First-principles data

cluster of 4 Sb atoms on the bare TaC(100) surface, before reaction with the surface
functional: PBEsol
remark: the same calculation in r2SCAN+rVV10 missed its lab check
energy of the heaped or upright form less the flat-lying form: 0.75 eV

gas-phase protonolysis TS for W(CH3)5Cl + HCl → W(CH3)4Cl2 + CH4, reaction path with spin multiplicity 1
functional: ωB97X-D3(BJ)
H-C distance (forming bond): 1.61 Å
H-C Mayer bond order (forming bond): 0.19

cubic elemental silicon (space group Fd-3m, no. 227), platinum interstitial at the extrinsic Frank partial, Burgers vector 1/3⟨111⟩, line along ⟨110⟩, fault plane (111), core structure: 5/7 ring, with every atom fourfold, one defect per 15.4 Å of line
functional: dielectric-dependent r2SCAN hybrid on r2SCAN geometries
remark: the same calculation in r2SCAN missed its lab check
binding energy to the dislocation (positive if they attract, charge 0): 1.90 eV

MgF2(110), reaction Mg(C2H5)* + F* → Mg vacancy + MgF(C2H5)(g) at a top Mg atom (originally bonded to 5 F), lateral cell area of 1.58 nm²
functional: ωB97M-V//r2SCAN+rVV10
remark: not checked against measurements
desorption energy of the etch product: 4.52 eV

CH3CH(CH3)OH* → CH3CH(CH3)O* + H* on Ir(111) with 2.5 Me-amd per nm², 1.61 nm² cell, Me-amd: N,N'-dimethylacetamidinate
functional: harmonic transition-state theory on rev-vdW-DF2
remark: this method missed its lab check on clean surfaces' barriers; any barrier to entering the layer is left out; may be too fast, as any rise to the separated fragments isn't counted
log10 of the reaction probability per collision from the gas (300 °C, if the layer doesn't block it): -2.8

α-cristobalite SiO2(101) surface with 4.9 NH2 groups per nm², adsorbed product of the step N-H* + Sn(NMe2)4 → N-Sn(NMe2)3* + HNMe2, adsorbed at a surface density of 0.61 × 10¹⁴ per cm²
functional: r2SCAN on r2SCAN+rVV10 geometries
remark: one of several forms of this termination; the surface is metastable, as it has a lower form; the product may have lower forms
shift of the vacuum level by the adsorbate (relative to the adsorbate-free surface): 0.31 eV

N2 on acac-precovered Rh(111) (1.9 acac/nm²), 1.57 nm² cell, acac: acetylacetonate
functional: rev-vdW-DF2
remark: this method missed its lab check on clean surfaces
adsorption energy (negative if bound): -0.68 eV

cubic cobalt disilicide (space group Fm-3m, no. 225), single additional Sn atom, occupying a Si site after displacing its Si atom
functional: r2SCAN
distance from the Sn defect atom to the nearest Si site of the perfect lattice: 0.05 Å

α-In2Se3-type AlGaS2Se monolayer, atomic planes S/Al/Se/Ga/S from bottom to top, fixed-cell uniform reversal beginning at 4-fold metal down, 6-fold up, s measured as path length over all atoms, polar form with bottom 4-fold metal
functional: r2SCAN+rVV10
remark: not checked against measurements
height of the middle anion above the metals' mean at s = 0.33 Å: 0.30 Å
height of the middle anion above the metals' mean at s = 0.72 Å: 0.27 Å
height of the middle anion above the metals' mean at s = 1.06 Å: 0.24 Å
height of the middle anion above the metals' mean at s = 1.46 Å: 0.17 Å
height of the middle anion above the metals' mean at s = 1.72 Å: 0.12 Å
height of the middle anion above the metals' mean at s = 2.07 Å: 0.04 Å

cubic carbon (space group Fd-3m, no. 227), substitutional platinum (PtC), charge +1, spin 1/2, about C3v symmetry, nucleus: Pt with 7 C at 1.86 to 2.52 Å, part of the defect, 1.86 Å from the atom with the most spin
functional: HSE06
remark: transition-metal guests' couplings missed their lab check; much of the isotropic part may be the PAW potential's error; the orbital term is left out, and may be large
principal ¹⁹⁵Pt hyperfine value (smallest in size): -775 MHz
principal ¹⁹⁵Pt hyperfine value (middle in size): -775 MHz
principal ¹⁹⁵Pt hyperfine value (largest in size): 1015 MHz
core-polarization part of the isotropic ¹⁹⁵Pt hyperfine coupling: -198 MHz

a-InGaZnO4 (low density, 5.53 g/cc), Ga atom (bonded to 5 O; 2.89 Å from the defect) at interstitial H (charge +1; as a hydroxyl; nearest metals In at 2.5 Å, In at 2.6 Å, Ga at 2.9 Å, In at 3.2 Å and In at 3.5 Å)
functional: r2SCAN
remark: such values missed their lab check; a learned potential made the glass
quadrupole coupling C_Q of ⁷¹Ga: 5.6 MHz
field-gradient asymmetry η: 0.81

4H-SiC (11-20), clean, C atom (bonded to 3 H and Si; one of 3 alike) of intact adsorbed SiMe3Cl, adsorbed at a surface density of 0.93 × 10¹⁴ per cm²
functional: r2SCAN ΔSCF on r2SCAN+rVV10 geometries
remark: its lab check passed, but had no case like this; at best metastable, as a reacted form is lower
core-level C 1s binding energy (from the vacuum level of the adsorbate-free surface, calibrated to one measured line): 290.19 eV
core-level C 1s binding-energy shift (relative to the substrate's own line): 2.38 eV
initial-state part of the C 1s shift (relative to the substrate's own line): 0.63 eV
final-state (screening) part of the C 1s shift (relative to the substrate's own line): 1.75 eV

sinoite (disilicon dinitride oxide), aluminum-boron pair (AlSi–BSi), charge 0, spin 1, about C1 symmetry, nucleus: N with 1 B at 1.66 Å and 2 Si at 1.81 to 1.82 Å, 2.64 Å from the atom with the most spin
functional: r2SCAN on HSE06 geometries
remark: in a test radical the isotropic part was over 25% off the all-electron value
isotropic ¹⁴N hyperfine coupling a: 25.1 MHz
axial ¹⁴N hyperfine coupling b (A∥ = a + 2b): 17.4 MHz

fluorinated ZnO(10-10) surface of wurtzite, 11.9 F per nm², surface Zn atom (bonded to 2 F and O, and to Cl of the adsorbate; 1.3 Å below the adsorbate-free surface's top heavy atom) beside reacted HCl (split into Cl (on Zn) and H (on O)), adsorbed at a surface density of 0.75 × 10¹⁴ per cm²
functional: r2SCAN ΔSCF on r2SCAN+rVV10 geometries
remark: its lab check passed, but had no case like this; the surface is metastable, as it has a lower form; its calibration, in a metal, may not carry over; other products may be lower
core-level Zn 2p3/2 binding energy (from the vacuum level of the adsorbate-free surface, calibrated to one measured line): 1028.86 eV

O vacancy near the interface of a-Al2O3 on ML WSe2, 1.7 Å into the amorphous Al2O3 from interface 1, total charge 0, reaction: the O vacancy + H2 → 2 H on its cations
functional: r2SCAN+rVV10
remark: one path at one site in one model; may include a change elsewhere in the stack; not checked against measurements
energy of the initial state relative to the neutral site alone and H2 in the gas: 0.35 eV
energy of the transition state relative to the neutral site alone and H2 in the gas: 1.29 eV
energy of the final state relative to the neutral site alone and H2 in the gas: -0.52 eV

reaction Al(N(CH3)2)(C2H5)2* → Al(C2H5)2* + N(CH3)2* on Al-terminated D023-ZrAl3(110)
functional: harmonic transition-state theory on rev-vdW-DF2
remark: this method missed its lab check on barriers; a stray imaginary mode, so a lower structure may lie near; a reactant or product has no intact minimum; further bonds break past the saddle
log10 of the forward rate constant in s⁻¹ (200 °C): 7.7
log10 of the forward rate constant in s⁻¹ (300 °C): 8.8
log10 of the forward rate constant in s⁻¹ (400 °C): 9.6
log10 of the reaction probability per collision from the gas (300 °C): 0.0

Ge(001)-(2×1) with all other surface sites capped by H, reaction SiCl3* + H* → SiCl2* + HCl(g) (elimination from an adsorbed fragment; the group's Cl leaves with the other site's H, and its Si atom bonds to that site) at the two atoms of one dimer (Ge-SiCl3 and Ge-H), 2.56 nm² slab cell
functional: rev-vdW-DF2//r2SCAN+rVV10
remark: not checked against measurements
reaction energy (to the separated products): 1.94 eV
reaction energy (to the adsorbed products, before desorption): 1.70 eV
desorption energy of the gaseous product: 0.24 eV

monoclinic hafnium(IV) oxide, silicon-tantalum pair (SiHf–TaHf), charge 0, spin 1/2, about C1 symmetry, nucleus: Ta with 7 O at 1.97 to 2.24 Å, part of the defect, 4.0 Å from the atom with the most spin
functional: HSE06
remark: transition-metal guests' couplings missed their lab check; the PAW potential made test molecules' isotropic parts too large; the isotropic part lacks core polarization; in a test radical the isotropic part was over 25% off the all-electron value
isotropic ¹⁸¹Ta hyperfine coupling a: -11.5 MHz

reaction WH2Cp2(g) + 5 N2H4(g) → W(s) + 10 HCN(g) + 11 H2(g)
functional: rev-vdW-DF2
remark: this method missed its lab check, putting depositions too far uphill
electronic reaction energy: 10.45 eV
reaction free energy with each gas at 1 bar (200 °C): -2.61 eV
reaction free energy with each gas at 1 bar (300 °C): -4.73 eV
reaction free energy with each gas at 1 bar (400 °C): -6.88 eV

•As≡Ga2Al dangling bond with an added F, near the Al2O3/GaAs(001) interface with As termination, site in GaAs, distance to interface 2 = 1.0 Å, lower (001) face with As termination, next to Al2O3
functional: HISS
remark: one site in one model; a lower structure may be missing; the passivant also bonds to other atoms; the passivant doesn't stay bonded at the defect; includes a wider rearrangement of the stack; the defect moves or rebonds away from this site; the same calculation in HSE06 missed its lab check
transition level above valence band of GaAs (0/-1): 0.17 eV

reaction NiCp(NO)* → Ni(NO)* + (Cp)* on Ni/Si-terminated NiSi(111) precovered with 7.8 Ni per nm², simulation cell of 1.16 nm² in the surface plane
functional: rev-vdW-DF2
remark: this method missed its lab check on clean surfaces' barriers
activation barrier from the adsorbed reactant: 0.49 eV
energy of the transition state relative to the gas-phase reactant: -2.77 eV

hexagonal niobium(III) nitride (space group P-6m2, no. 187), Ti in solid solution, chemical-potential range limited by precipitation of the pure elements or by vacancies forming spontaneously, without other compounds as competing phases
functional: optB86b-vdW on r2SCAN geometries
remark: the same calculation in r2SCAN missed its lab check
equilibrium activation energy of diffusion by Nb vacancies, from its most stable site (Nb-rich): 6.53 eV
equilibrium activation energy of diffusion by Nb vacancies, from its most stable site (N-rich): 3.86 eV

hexagonal gallium mononitride, scandium-vacancy pair (ScGa–VGa), lowest-energy configuration for each charge state
functional: HSE06
remark: not checked against measurements
transition level above valence band (-1/-2): 1.84 eV
pressure coefficient of the transition level's height above the valence band (-1/-2): 3 meV/GPa
pressure coefficient of the transition level's depth below the conduction band (-1/-2): 35 meV/GPa

single layer of MoS2, modified by S→F substitution at 2.9 per nm², recoil ejection of MoF from the surface, outward-normal kick to the whole MoF group incl. shared ligands, 5 Mo-S and 1 F-Mo bonds to the surface, Mo 1.53 Å below the highest atom, 1.40 nm² cell, 0 K
functional: HSE06 on r2SCAN geometries
remark: not checked against measurements
frozen-atom removal energy (to take neutral MoF far away with every atom frozen): 10.78 eV

elementary step HfF3* → HfF2* + F* on the Si-terminated (210) surface of HfSi (cell with b < c < a)
functional: rev-vdW-DF2
remark: this method puts whole depositions too far uphill
reaction energy (each species adsorbed separately): 0.71 eV

In2O3 (Ia-3) with Ce on 3.12% of the In sites (9.5×10²⁰ cm⁻³), periodic array of neutral dopants, site beside 6 O, at the undoped r2SCAN lattice, site symmetry 2, no spin-orbit coupling
functional: r2SCAN
remark: not checked against measurements; another form is close in energy, and other methods may prefer it; dopant states pin the Fermi level, so the carrier count is an estimate
dopant scattering potential for electrons (rms matrix element times cell volume, between states 0.62 Å⁻¹ apart and 1.21 eV from the band edge): 51 eV Å³

cubic gallium monophosphide, beryllium-on-gallium substitution (BeGa), in the q = -1 charge state
functional: r2SCAN
remark: such values missed their lab check, which had only other elements; one k-point can split like atoms by about 0.3 eV
initial-state P 2p binding-energy shift from the perfect crystal (mean over 4 atoms 2.2 Å from the defect's centre): -0.61 eV
initial-state Ga 2p binding-energy shift from the perfect crystal (mean over 12 atoms 3.8 Å from the defect's centre): -0.32 eV

orthorhombic titanium disilicide (space group Fddd, no. 70), scandium-on-titanium substitution (ScTi)
functional: RPBE on r2SCAN geometries
remark: not checked against measurements
solution energy (against bulk Sc and bulk Ti): 0.80 eV

baddeleyite (zirconium(IV) oxide), ruthenium-on-zirconium substitution (RuZr), charge +1, spin 3/2, about C1 symmetry, nucleus: Zr with 7 O at 2.04 to 2.25 Å, 3.2 Å from the atom with the most spin
functional: PBEsol on HSE06 geometries
remark: hardly checked against measurements for such a metal; the isotropic part is numerically unsure by about 3 MHz; the isotropic part lacks core polarization
isotropic ⁹¹Zr hyperfine coupling a: -8.09 MHz

cubic ordered ZnSe0.25S0.75 (space group P-43m, no. 215), ruthenium-on-zinc substitution (RuZn), chemically ordered alloy, elemental reservoirs (Δμ_i = 0 for all species)
functional: rev-vdW-DF2 with HSE06 band edges
remark: not checked against measurements
formation energy with Fermi level in mid gap: 3.62 eV
most stable charge with Fermi level in mid gap: 0.00 e

amorphous Al2O3 surface with an F coverage of 7.2 nm⁻², ligand transfer F* + AlCl3 → Cl* + AlFCl2, which hands Cl to a top Al atom (originally bonded to 2 O and 2 F), lateral cell area of 1.11 nm²
functional: r2SCAN+rVV10
remark: not checked against measurements; one patch of a glass that a learned potential made; the surface is metastable, as it has a lower form
adsorption energy before reaction (negative if bound): -2.01 eV
reaction energy (from the separated reactants to the separated products): 0.00 eV
reaction energy (from the separated reactants to the adsorbed products, before desorption): -1.83 eV
desorption energy of the gaseous product: 1.83 eV

gas-phase insertion Si(CH3)3(N(CH3)2) + GeH2 → CH3GeH2Si(CH3)2N(CH3)CH3
functional: ωB97M-V//ωB97X-D3(BJ)
remark: this method missed its lab check on activation energies
activation enthalpy at 298 K (from separated reactants, singlet path): 52.7 kJ/mol